First-principles data

formula  space group  method  bulk modulus [GPa]
SrTaO2N  Cc  DFT (r2SCAN)  160